Calculated properties

formula, space group, theory, computed minimum direct band gap [eV]
cesium sodium bismuth chloride, Fm-3m, r²SCAN+rVV10, 4.346